Computed values

Q: What does a mean-field microkinetic model on optB88-vdW//rev-vdW-DF2 (worse than guessing on published processes) give for the MoSi2 film grown by thermal ALD from sequential Mo(CO)6 and Si2H6 exposures, in that order, on Si-terminated tetragonal-phase MoSi2(112) (doses: 10 Pa for 2 s then 100 Pa for 10 s, with 5 s purges) (remark: this model missed its lab check; the model has no sink for the precursor's carbon, so any that stays limits growth; saturation is unsure, as dense layers rebuild the surface; no growth of MoSi2, with solid SiC favoured; that may be false, as this functional puts deposition too far uphill)?
A: The net Mo growth per cycle (200 °C) is 0.00 atoms/nm² and the net Si growth per cycle (200 °C) is 0.00 atoms/nm².

Q: What does r²SCAN molecular dynamics give for the recoil ejection of HfF from the surface of m-HfO2(-111) bearing 2.3 nm⁻² terminal and 2.3 nm⁻² bridging OH, then with F substituted for OH at 3.1 nm⁻² (kick along the outward normal to the group HfF as a whole with ligands that it shared with its neighbours, which has 6 Hf-O and 1 F-Hf bonds to the surface and whose Hf lies 2.66 Å below the highest atom, 1.31 nm² cell at 0 K, one trajectory after a recoil of 22.49 eV, the departing fragment being the kicked atoms with any ligands that hung on them, less any that have broken away) (remark: may be off, as the trajectory didn't conserve energy well)?
A: The force pulling the departing fragment back (at 259.3 fs) is 1.10 eV/Å.